First-principles data

Compound & Space group & Case & Functional & Result \\
\hline
Sr2CdO2ClBr & I4mm, No. 107 & on the lattice of Sr2ZnO2ClBr & PBEsol & lowest q = 0 optical phonon frequency ν_opt (minus sign if imaginary) -161.0 cm-1; ε_∞ (isotropic average) 4.136; direction-averaged n(0) 2.034; signed birefringence (n_ε − n_ω) 0.016 \\
Au3SF2 & Immm, No. 71 & +0.8% uniaxial strain along [100] & rVV10 & lowest q = 0 optical phonon frequency ν_opt (minus sign if imaginary) -95.68 cm-1 \\